{"compound": "Mg2VN3", "space_group": "C2/c", "system": "(110) surface, ending in Mg over N and Mg, from the bulk band edges", "method": "HSE06 hybrid DFT", "electron affinity χ [eV]": 2.33}
{"compound": "AgMnP₂O₈", "space_group": "C2/m, No. 12", "system": "(10-1) facet, outermost layer O, subsurface O and 2 O, from the bulk band edges", "method": "r2SCAN meta-GGA", "electron affinity χ [eV]": 7.61}
{"compound": "BiAgSrSe₃", "space_group": "P2₁/m, No. 11", "system": "(100) facet, outermost layer Ag, subsurface Se, from the bulk band edges", "method": "r2SCAN+rVV10", "electron affinity χ [eV]": 3.94}
{"compound": "LaBa₂SbO₆", "space_group": "R-3, No. 148", "system": "(11-20) facet, outermost layer a half layer of O, subsurface O, from the bulk band edges", "method": "r2SCAN meta-GGA", "electron affinity χ [eV]": 1.07}
{"compound": "SrAs2O4", "space_group": "C2", "system": "(60-1) surface, ending in As (out of SrAsO) over O, AsO, O, SrAsO, O, AsO, O, SrO (out of SrAsO) and SrAsO, from the bulk band edges", "method": "HSE06 hybrid DFT", "electron affinity χ [eV]": 1.65}
{"compound": "V₂InO₆", "space_group": "P-1, No. 2", "system": "(010) facet, outermost layer O, subsurface V, from the bulk band edges", "method": "HSE06 hybrid DFT", "electron affinity χ [eV]": 4.26}
{"compound": "C₅H₆N₃NaO₇", "space_group": "P2₁/m, No. 11", "system": "(011) facet, outermost layer a half layer of H, subsurface O, a half layer of H and Na, from the bulk band edges", "method": "r2SCAN+rVV10", "electron affinity χ [eV]": 3.83}
{"compound": "antipolar orthorhombic zirconium oxide", "system": "(001) facet, outermost layer O, subsurface O and Zr, from the bulk band edges", "method": "HSE06 hybrid DFT", "electron affinity χ [eV]": 3.50, "expt.": "ZrO2 (phase not stated): electron affinity 2.5 eV"}
{"compound": "BiBa₃N", "space_group": "P6₃/mmc, No. 194", "system": "(10-10) facet, outermost layer Bi, subsurface Ba, from the bulk band edges", "method": "HSE06 hybrid DFT", "electron affinity χ [eV]": 1.97}
{"compound": "strontium thioaluminate", "space_group": "Fddd, No. 70", "system": "(011) facet, outermost layer S, subsurface 2 S and S, from the bulk band edges", "method": "r2SCAN meta-GGA", "electron affinity χ [eV]": 2.90}
{"compound": "Al₈Sr₁₄Ge₃", "space_group": "R-3, No. 148", "system": "(0001) facet, outermost layer a half layer of Sr, subsurface Al, from the bulk band edges", "method": "r2SCAN meta-GGA", "electron affinity χ [eV]": 2.49}
{"compound": "Nd₃NaGeS₇", "space_group": "P6₃, No. 173", "system": "(11-20) facet, outermost layer a half layer of Na₂Ge₂S₂, subsurface 2 S, from the bulk band edges", "method": "HSE06 hybrid DFT", "remark": "4f levels left out", "electron affinity χ [eV]": 2.87}